DFT results

LAK on r2SCAN geometries gives AlP (space group F-43m) doped with 3.8×10²⁰ cm⁻³ C occupying 1.56% of the P sublattice (periodic array of neutral dopants, at the undoped r2SCAN lattice, no spin-orbit coupling) (remark: not checked against measurements) a Fermi level penetration into the valence band (rigid bands of the pure host, same hole density) of 0.080 eV and a DOS(EF) of the pristine host under equivalent rigid-band hole doping of 7e+21 per eV per cm³.
LAK on r2SCAN geometries predicts that CdTe (space group F-43m) doped with 9.0×10²⁰ cm⁻³ As occupying 6.25% of the Te sublattice (periodic array of neutral dopants, at the undoped r2SCAN+rVV10 lattice, no spin-orbit coupling) (remark: not checked against measurements) has an E_VBM − EF of the pure host at equal hole concentration with a homogeneous compensating background charge of 0.195 eV.
LAK on r2SCAN geometries predicts that InSb (space group F-43m) doped with 4.5×10²⁰ cm⁻³ Ge occupying 3.12% of the Sb sublattice (periodic array of neutral dopants, at the undoped r2SCAN+rVV10 lattice, no spin-orbit coupling) (remark: not checked against measurements) has an EV − EF of 0.195 eV and a height of the conduction-band minimum (CBM) above the Fermi energy of 0.509 eV.
DFT (r2SCAN) gives F-43m ZnSe with [As_Se] = 1.4×10²¹ cm⁻³ (6.25% of Se sites) (periodic array of neutral dopants, at the undoped r2SCAN lattice, no spin-orbit coupling) (remark: not checked against measurements) an EV − EF of 0.164 eV and a height of the conduction-band minimum (CBM) above the Fermi energy of 1.874 eV.
TASK on r2SCAN geometries predicts that InAlP2 (P-4m2) with a substitutional Cd concentration of 3.4×10²⁰/cm³ (3.12% of In lattice sites) (ordered alloy, periodic array of neutral dopants, at the undoped r2SCAN lattice, no spin-orbit coupling) (remark: not checked against measurements) has a Fermi level penetration into the valence band (rigid bands of the pure host, same hole density) of 0.155 eV and a DOS(EF) of the pristine host under equivalent rigid-band hole doping of 4.1e+21 per eV per cm³.
TASK on r2SCAN+rVV10 geometries gives P-substituted γ-InSe (R3m, 2% P on the Se site, 3.4×10²⁰ cm⁻³) (bulk layered crystal, periodic array of neutral dopants, site beside 3 In (in its layer's lower half, along z), at the undoped r2SCAN+rVV10 lattice, site symmetry 3m, no spin-orbit coupling) (remark: not checked against measurements; another form is close in energy, and other methods may prefer it) a Fermi level penetration into the valence band (rigid bands of the pure host, same hole density) of 0.248 eV and a DOS(EF) of the pristine host under equivalent rigid-band hole doping of 2.3e+21 per eV per cm³.
HSE06 on r2SCAN geometries predicts that AlP (space group F-43m) doped with 7.6×10²⁰ cm⁻³ Zn occupying 3.12% of the Al sublattice (periodic array of neutral dopants, at the undoped r2SCAN lattice, no spin-orbit coupling) (remark: not checked against measurements) has an E_VBM − EF of the pure host at equal hole concentration with a homogeneous compensating background charge of 0.139 eV.
DFT (r2SCAN) gives InAlP2 (P-4m2) with a substitutional Be concentration of 6.8×10²⁰/cm³ (6.25% of Al lattice sites) (ordered alloy, periodic array of neutral dopants, at the undoped r2SCAN lattice, no spin-orbit coupling) (remark: not checked against measurements) an E_VBM − EF of the pure host at equal hole concentration with a homogeneous compensating background charge of 0.211 eV.
DFT (r2SCAN) predicts that 3C-SiC (space group F-43m) doped with 3.0×10²¹ cm⁻³ Be occupying 6.25% of the Si sites (periodic array of neutral dopants, at the undoped r2SCAN lattice, site symmetry -43m, no spin-orbit coupling) (remark: not checked against measurements; another form is close in energy, and other methods may prefer it) has a Fermi level penetration into the valence band (rigid bands of the pure host, same hole density) of 0.433 eV and a DOS(EF) of the pristine host under equivalent rigid-band hole doping of 2e+22 per eV per cm³.
DFT (r2SCAN) gives SiGe:V (F-43m, N_V = 7.3×10²⁰ cm⁻³, 3.12% of Si sites) (ordered alloy, periodic array of neutral dopants, at the undoped r2SCAN lattice, no spin-orbit coupling) (remark: not checked against measurements) a Fermi level penetration into the valence band (rigid bands of the pure host, same hole density) of 0.296 eV and a DOS(EF) of the pristine host under equivalent rigid-band hole doping of 4e+21 per eV per cm³.
TASK on r2SCAN geometries predicts that AlAs (space group F-43m) doped with 3.4×10²⁰ cm⁻³ C occupying 1.56% of the As sublattice (periodic array of neutral dopants, at the undoped r2SCAN lattice, no spin-orbit coupling) (remark: not checked against measurements) has a Fermi level penetration into the valence band (rigid bands of the pure host, same hole density) of 0.091 eV and a DOS(EF) of the pristine host under equivalent rigid-band hole doping of 5.6e+21 per eV per cm³.
TASK on r2SCAN geometries predicts that InSb (space group F-43m) doped with 2.3×10²⁰ cm⁻³ Zn occupying 1.56% of the In sublattice (periodic array of neutral dopants, at the undoped r2SCAN+rVV10 lattice, no spin-orbit coupling) (remark: not checked against measurements) has an E_VBM − EF of the pure host at equal hole concentration with a homogeneous compensating background charge of 0.134 eV.
LAK on r2SCAN geometries predicts that InSb (space group F-43m) doped with 2.3×10²⁰ cm⁻³ Be occupying 1.56% of the In sublattice (periodic array of neutral dopants, at the undoped r2SCAN+rVV10 lattice, no spin-orbit coupling) (remark: not checked against measurements) has an EV − EF of 0.124 eV and a height of the conduction-band minimum (CBM) above the Fermi energy of 0.475 eV.
DFT (r2SCAN) gives GaAs (space group F-43m) doped with 6.9×10²⁰ cm⁻³ Ca occupying 3.12% of the Ga sublattice (periodic array of neutral dopants, at the undoped r2SCAN lattice, no spin-orbit coupling) (remark: not checked against measurements) a Fermi level penetration into the valence band (rigid bands of the pure host, same hole density) of 0.225 eV and a DOS(EF) of the pristine host under equivalent rigid-band hole doping of 4.7e+21 per eV per cm³.
DFT (r2SCAN) predicts that CdTe (space group F-43m) doped with 9.0×10²⁰ cm⁻³ Li occupying 6.25% of the Cd sublattice (periodic array of neutral dopants, at the undoped r2SCAN+rVV10 lattice, no spin-orbit coupling) (remark: not checked against measurements) has an EV − EF of 0.185 eV and a height of the conduction-band minimum (CBM) above the Fermi energy of 1.535 eV.
HSE06 on r2SCAN geometries gives AlSb (F-43m) with Mg on 3.12% of the Al sites (5.4×10²⁰ cm⁻³) (periodic array of neutral dopants, at the undoped r2SCAN+rVV10 lattice, no spin-orbit coupling) (remark: not checked against measurements) a Fermi level penetration into the valence band (rigid bands of the pure host, same hole density) of 0.177 eV and a DOS(EF) of the pristine host under equivalent rigid-band hole doping of 4.6e+21 per eV per cm³.